Calculated properties

According to r2SCAN+U, MoP2O7 (space group C2) has a hole effective mass at 17° from the c axis of 5.6 m_e, a hole mass 17° off the bc-plane normal of 7.3 m_e and a b-axis hole effective mass of 9.0 m_e. According to r2SCAN, Pt5CrP (space group P4/mmm) has an abs(m_spin) on Cr (SOC) of 3.32 μ_B and a total ms (with SOC) of 3.45 μB per formula unit. According to r2SCAN, Zn2Ag5Ca5 (space group C2/m) has an electric field gradient Vzz at Zn of 6.02 ×10²¹ V/m², an electric field gradient asymmetry η at the zinc nucleus of 0.11, a Zn quadrupolar coupling constant CQ (absolute value) of 17.8 MHz and a frequency of the uppermost Zn NQR line of 5.32 MHz. At the r2SCAN level, PrB2O4Cl (space group P-1) shows an elastic tensor component C45 of 3.5 GPa, an elastic tensor component C46 of 1.7 GPa and an elastic tensor component C56 of -7.7 GPa.